Simulation summary

| crystal | symmetry | theory | average volume per atom [Å3/atom] |
|---|---|---|---|
| Nb2Be3Si | R-3m | r2SCAN | 12.0 |